DFT results

Within hybrid DFT (HSE06), the (10-10) surface of Fe2Co3Ge (P-3m1) (10.3 Å film) is found to have a work function of 3.94 eV.